DFT results

Within r2SCAN+D4, NbTeSeI2 (space group P-1) is found to have a formation enthalpy of -0.57 eV/atom.
Sr3Ga3Ge2SbO14(12-31) (space group P321) was studied in DFT (r2SCAN), where its E_surf equals 1.28 J m-2.
Within DFT (r2SCAN), Gd4Bi2O9 (space group P-3m1) is found to have a mean atomic volume of 14.6 A^3/atom.
Within r2SCAN+rVV10, ordered Mg0.8Zn0.2Se (space group R3m) is found to have a formation enthalpy of -1.31 eV/atom.